DFT results

## AuZrGe [Pnma]
DFT (r2SCAN) results
field gradient Vzz (Zr): -3.97 ×10²¹ V/m²
field gradient's asymmetry (Zr): 0.36
quadrupole coupling size (Zr): 16.9 MHz
highest NQR line (Zr): 4.94 MHz
field gradient Vzz (Ge): 7.93 ×10²¹ V/m²
field gradient's asymmetry (Ge): 0.41

## GaNi9Sr2 [Cmmm]
DFT (r2SCAN) results
field gradient Vzz (Sr): 5.74 ×10²¹ V/m²
field gradient's asymmetry (Sr): 0.18
quadrupole coupling size (Sr): 42.3 MHz
highest NQR line (Sr): 7.04 MHz
field gradient Vzz (Ga): 8.87 ×10²¹ V/m²
field gradient's asymmetry (Ga): 0.58